r2SCAN meta-GGA run on Ta₃Mo₄Cr [P4/mmm], (110)-oriented surface, 8.9 Å film finished: ⟨dNN⟩ = 2.633 angstrom, film thickness t from the outermost nuclear positions = 6.795 angstrom, minimum nearest-neighbour distance = 2.416 angstrom
HSE06+D3 run on GaAlSe3 [Cmc21], sheet, 1 layer finished: ⟨dNN⟩ = 2.411 angstrom, out-of-plane distance between the outermost atoms = 7.165 angstrom, lattice parameter along the a axis = 3.770 angstrom, cell length b = 6.182 angstrom
GGA-PBEsol run on MnPt₃Sb₈ [R3̄], (0001)-oriented surface, 11.1 Å film (remark: not the ground state) finished: ⟨dNN⟩ = 2.662 angstrom, film thickness t from the outermost nuclear positions = 9.581 angstrom, minimum nearest-neighbour distance = 2.605 angstrom
GGA-PBEsol run on SrCaAg [C2/m], (110) surface, 4.0 Å film finished: ⟨dNN⟩ = 3.046 angstrom, film thickness t from the outermost nuclear positions = 3.175 angstrom, minimum nearest-neighbour distance = 2.861 angstrom
HSE06 hybrid DFT run on Ba₂AgSbO₆ [I4/m], (100)-oriented surface, 5.6 Å film finished: ⟨dNN⟩ = 2.065 angstrom, film thickness t from the outermost nuclear positions = 5.073 angstrom, minimum nearest-neighbour distance = 1.871 angstrom
GGA-PBEsol run on FeNbGe2 [P4/nmm], (100) surface, 5.4 Å film finished: ⟨dNN⟩ = 2.505 angstrom, film thickness t from the outermost nuclear positions = 3.796 angstrom, minimum nearest-neighbour distance = 2.401 angstrom
r2SCAN meta-GGA run on Ti₂AgAl₃ [P3m1], (112̄0)-oriented surface, 5.8 Å film finished: ⟨dNN⟩ = 2.658 angstrom, film thickness t from the outermost nuclear positions = 4.196 angstrom, minimum nearest-neighbour distance = 2.638 angstrom
HSE06+D3 run on Sb₂AsS₂ [C2/m], sheet, 1 layer finished: ⟨dNN⟩ = 2.428 angstrom, out-of-plane distance between the outermost atoms = 2.762 angstrom, lattice parameter along the a axis = 3.904 angstrom, cell length b = 23.25 angstrom
r2SCAN meta-GGA run on VPt₄ [I4/m], (110)-oriented surface, 4.3 Å film finished: ⟨dNN⟩ = 2.596 angstrom, film thickness t from the outermost nuclear positions = 3.120 angstrom, minimum nearest-neighbour distance = 2.572 angstrom
r2SCAN meta-GGA run on MgIrZn [I4mm], (110)-oriented surface, 13.3 Å film finished: ⟨dNN⟩ = 2.580 angstrom, film thickness t from the outermost nuclear positions = 11.51 angstrom, minimum nearest-neighbour distance = 2.460 angstrom
GGA-PBEsol run on BaYb₂NiO₅, (100) film, about 7 Å thick, with Co for the outermost Ni finished: ⟨dNN⟩ = 2.105 angstrom, out-of-plane distance between the outermost atoms = 6.176 angstrom, distance from a substituent to the closest unsubstituted atom of the slab = 1.919 angstrom
GGA-PBEsol run on GdCuGe [P6₃/mmc], (112̄0)-oriented surface, 4.2 Å film finished: ⟨dNN⟩ = 2.549 angstrom, film thickness t from the outermost nuclear positions = 2.180 angstrom, minimum nearest-neighbour distance = 2.416 angstrom